Calculated properties

The reaction Mo(C6H6)2 → Mo(C6H6)* + C6H6 at a full inhibitor layer of aniline (bound by aniline + OH* → C6H6N* + H2O; 4.5 per nm²), less one molecule per cell, on amorphous Al2O3 surface bearing 7.2 OH groups per nm² (slab cell with a surface area of 1.11 nm²) was studied in HSE06-D3(BJ)//r2SCAN+rVV10 (remark: not checked against measurements; a structure isn't fully relaxed; from a constrained structure, not a true saddle; one patch of a glass that a learned potential made; the constraint may raise the top; the slab has a lower form), where its transition-state energy relative to the separated reactants equals 4.26 eV and its increase in TS energy caused by the inhibitor, relative to the uninhibited surface, each at its best site equals 3.45 eV.
One impact of a neutral 15 eV Ar atom on p(2×2)-reconstructed clean Si(100) with buckled dimers (θi = 0° from the normal, aim point 0.1 Å off the topmost Si, impact parameter b = 0.10 Å (top Si) and 1.82 Å (Si, 1.4 Å deep), T_slab = 0 K) was studied in r²SCAN (remark: not checked against measurements; one trajectory, not a mean; too near zero to tell its sign), where its ΔE from the pre-impact slab and free projectile to the relaxed slab and everything that left it, at rest equals 0.46 eV.
gaseous W(OMe)4 (name: tetramethoxotungsten) was studied in ωB97M-V//ωB97X-D3(BJ), where its E(cation, optimized) − E(cation, neutral geometry) equals -0.72 eV.
C on W's site in 2H-WS2 (P63/mmc) was studied in r2SCAN+rVV10 (remark: the spin is unsure), where its unpaired-electron count n_unp at a net charge of 0 equals 0.0, its unpaired-electron count n_unp at a net charge of -1 equals 1 and its m_loc(C), q = -1, PAW-sphere projection equals 0.01 μB.
Within r²SCAN, SiO2 (silicon dioxide) (P3121) (α-quartz structure, (0001)[-12-10] shear, all other stress components relaxed) (remark: the indices depend on the axes' setting, which may be turned 180° about c from the usual one; past the first instability in r2SCAN) is found to have a true shear stress τ at γ = 14% of 7.28 GPa and a true shear stress τ at γ = 14.4% of 7.48 GPa.
A surface Si atom (bonded to 2 Si and 4 Ti, and to Ga of the adsorbate; 0.1 Å below the adsorbate-free surface's top heavy atom) beside intact adsorbed GaMe3 on pristine C54 TiSi2(001) (at a coverage of 0.64/nm²) was studied in RPBE ΔSCF on r2SCAN+rVV10 geometries (remark: its lab check passed, but had no case like this; the thin slab distorts; the surface is metastable, as it has a lower form; at best metastable, as a reacted form is lower), where its silicon 2p3/2 electron binding energy below the Fermi level after calibration against a single experimental peak equals 99.04 eV and its ΔBE(Si 2p3/2) vs. the substrate peak equals -0.03 eV.
the gas-phase reaction Ag(OtBu) → Ag + OtBu was studied in a collision-limit estimate on ωB97M-V//PBE0-D3(BJ) (remark: not checked against measurements), where its log10 of the upper-bound first-order rate constant (s⁻¹) in the high-pressure limit at 200 °C equals -5.2, its log10 of the upper-bound first-order rate constant (s⁻¹) in the high-pressure limit at 300 °C equals -1.5 and its log10 of the upper-bound first-order rate constant (s⁻¹) in the high-pressure limit at 400 °C equals 1.2.
Within r2SCAN+rVV10, Si-doped tetragonal Hf0.5Zr0.5O2 (P42/nmc) with 6.25% of the cation sites substituted (εxx = εyy = -1% referred to the polar phase's (001) plane, this phase's own lowest-energy orientation, one SQS realization, Hf15Zr15Si2O64) (remark: this method missed its lab check; the tetragonal cell is distorted, and is tetragonal only on average) is found to have an orientationally averaged static dielectric constant, clamped cell of 29.7, an out-of-plane static permittivity at fixed strain, fourfold axis in plane of 33.6, a lowest principal static dielectric constant at constant strain of 18.9, an intermediate principal static κ at fixed strain of 33.2 and a maximum principal static dielectric constant, strain-clamped of 36.9.
interstitial H in a non-crystalline In-Ga-Zn mixed oxide (In:Ga:Zn = 1:4:1 by moles of metal) (per-site values, averaged) was studied in HSE06 (relaxed in HSE06) (remark: a learned potential made the glass; not checked against measurements; some of its traps are shallow in r2SCAN, and may ionise in a larger cell), where its energy difference at charge -1 (hydroxyl next to two trapped electrons minus hydride) equals -0.37 eV.
Oxygen-site arsenic (As_O) in ZnO (zinc(II) oxide) (charge +1, spin 1, about C1 symmetry, nucleus: As with 4 Zn at 2.35 to 2.47 Å, part of the defect and with the most spin) was studied in HSE06, where its eQV_zz/h at the ⁷⁵As nucleus equals -302 MHz, its asymmetry of the EFG tensor equals 0.01, its Voronoi atomic spin population ρ equals 1.116 electrons, its s-orbital spin population in the atom's PAW sphere equals 0.004 electrons, its l = 1 component of the spin population in the atom's PAW sphere equals 0.646 electrons and its atomic d spin population ρd (PAW sphere) equals 0.002 electrons.
Within PBE0-D3(BJ)//ωB97X-D3(BJ), OH⁻ formation from BF(OH) by gas-phase DEA with loss of neutral BF (remark: not checked against measurements) is found to have a thermochemical threshold Eth(0 K) of 2.66 eV.
Within rev-vdW-DF2, an ordered monolayer of the sulfonic acid C8H18O3S (R-SO3H → RSO3* + H*, R = octyl, H* on a surface anion) on unmodified WO3(001) in the monoclinic phase (1-molecule cell, 1.84 molecules/nm²) (remark: this kind of calculation missed its lab check; protons moved, so the layer isn't quite the equation's product) is found to have a monolayer thickness d between the uppermost atoms of the uncoated substrate and of the molecules, neglecting H of 5.1 angstrom.
Within r²SCAN, an O atom (bonded to 1 Ga and 3 Zn; to 4 Zn without the defect; 3.63 Å from the defect) at an O vacancy holding one H (charge +1; as H on metal; the missing O was bonded to 1 Ga and 3 Zn; nearest metals Zn at 1.7 Å, Zn at 1.8 Å, Zn at 2.6 Å, Ga at 3.2 Å and Ga at 3.2 Å) in a-Ga-Zn-O (cation ratio Ga:Zn = 1:1) (remark: not checked against measurements; a learned potential made the glass; includes a lasting rearrangement of the glass; without the cell's charged background, about 0.2 eV higher per unit of positive charge; with the core hole its sign may differ) is found to have an O 1s binding energy shift in the initial-state approximation, relative to the O mean in the pristine film of -0.26 eV and an O 1s binding energy shift without final-state effects, relative to the same atom in the absence of the defect of -0.04 eV.
the gas-phase dissociative ionization e⁻ + AlCl2(NC4H8) → AlCl(NC4H8) + Cl⁺ + 2 e⁻ (ligand: pyrrolidino) was studied in r2SCAN-D4//ωB97X-D3(BJ) (remark: not checked against measurements), where its thermochemical threshold Eth(0 K) equals 18.03 eV.
Within transition-state theory on r2SCAN+rVV10, the reaction MoOCl4 → MoOCl3* + Cl* at a full inhibitor layer of bis(dimethylamino)dimethylsilane (bound by SiMe2(NMe2)2 → SiC6H17N2* + ½ H2; 2.0 per nm²) on Mo(110) (clean surface) (1.54 nm² surface unit cell, gas-phase pressure of 10 Pa) (remark: not checked against measurements; a product has no bond to the surface, and might desorb; an upper limit; the adsorbed precursor is ionized, so this holds only at about one per cell; the inhibitors move aside, over an unknown barrier; with estimated vibrations) is found to have a log10 of the net rate per site in s⁻¹ at 250 °C, for this reaction in the absence of competing ones of 4.2, a log10 of the net rate per site in s⁻¹ at 400 °C, for this reaction in the absence of competing ones of 4.1 and a log10 of the net rate per site in s⁻¹ at 550 °C, for this reaction in the absence of competing ones of 4.1.
Within harmonic transition-state theory on RPBE//rev-vdW-DF2, the elementary step CH3CH(CH2)CH3* → CH3C(CH2)CH3* + H* on the Al-terminated (110) surface of γ-TiAl is found to have a log10 kf(200 °C) in s⁻¹ of 1.5, a log10 kf(300 °C) in s⁻¹ of 3.4, a log10 kf(400 °C) in s⁻¹ of 4.8 and a base-10 logarithm of the per-site reverse rate constant in s⁻¹ at 300 °C and unit coverages of 1.8.
Sn_P in free-standing monolayer phosphorene was studied in dielectric-dependent range-separated hybrid r2SCAN (remark: a charge is only barely stable), where its maximum stable defect charge q_max equals 1 e and its lowest thermodynamically stable charge state equals -1 e.
Within optB86b-vdW, a 4-layer stack of InSe in AbbA BccB CaaC AbbA stacking (atomic planes listed from the bottom, A/B/C for anions and a/b/c for cations) (remark: not checked against measurements) is found to have an in-plane lattice constant held at the single-layer value of 4.022 angstrom, an interlayer adhesion energy per interface of 18.83 meV/Å^2, a potential step (top vacuum minus bottom vacuum) of -20.9 mV and an out-of-plane polarization P_2D (positive upward) of -0.185 pC/m.
a polar tetragonal (P4mm) BaTiO3(001) slab between the (001) faces of two short-circuited vanadium electrodes (16 cation planes thick, ending in TiO2 below and BaO above, bcc V strained to fit the film, abrupt single-domain model, polarized away from the top interface) was studied in r2SCAN+rVV10 (remark: not checked against measurements), where its mean out-of-plane polar cation–anion displacement δz in the bulk crystal equals 0.14 angstrom.
A freestanding [100]-oriented nanowire, 1.65 nm in diameter, of WSi2 (tungsten disilicide) (I4/mmm) (51 atoms per unit cell, composition W17Si34) was studied in r²SCAN, where its bond deficit of the ideal cut normalised to the bulk bond count (r_cut = 3.13 Å) equals 16 % and its fraction of atoms with CN < CN_bulk in the ideal bulk-truncated structure equals 45 %.
Within r²SCAN, the intrinsic stacking fault on (111) in BAs (F-43m) (under 3% compressive strain along the plane's normal, counting the work against that constant stress, repeated every 46 Å) (remark: not checked against measurements; a shift away from the gap comes only from the repetition) is found to have a computed BGN of -0.029 eV, a valence band maximum relative to that of the perfect crystal of -0.021 eV and a conduction-band-edge shift with respect to the defect-free crystal, ΔE_CBM of 0.009 eV.
A surface Cu atom (bonded to 12 Cu; 2.5 Å below the surface's top heavy atom; one of 12 alike) of bare Cu(110) slab was studied in PBEsol ΔSCF on r2SCAN+rVV10 geometries, where its copper 2p3/2 electron binding energy below the Fermi level after calibration against a single experimental peak equals 932.77 eV and its ΔBE(Cu 2p3/2) vs. the substrate peak equals -0.04 eV.
An O atom (bonded to 4 Zn; 3.66 Å from the defect) at an O vacancy holding one H (charge -1; as H on metal; the missing O was bonded to 3 Ga; nearest metals In at 1.6 Å, Zn at 1.7 Å, In at 2.6 Å, Ga at 2.7 Å and Zn at 3.9 Å) in amorphous oxide with a metal composition of In:Ga:Zn = 1:2:1 was studied in r²SCAN (remark: such values missed their lab check; a learned potential made the glass; metals trap two of the electrons, and in HSE06 such forms are almost never as stable as charge +1), where its ¹⁷O QCC (C_Q) equals -2.35 MHz and its asymmetry ηQ of the quadrupole coupling tensor equals 0.59.
(001)-oriented polar orthorhombic Hf0.5Zr0.5O2 (space group Pca2_1) between short-circuited (110)-oriented tungsten electrodes (8 cation planes thick, ordered alloy, bcc W strained to fit the film, abrupt single-domain model, polarization counted from cubic fluorite, with 1/2 O added for each outermost cation at its top interface, at the top electrode) was studied in RPBE on r2SCAN+rVV10 geometries (remark: the same calculation in r2SCAN+rVV10 missed its lab check; includes any change in the interface's bonding), where its electron barrier change ΔΦn upon polarization switching (away from the electrode minus toward it) equals 0.25 eV.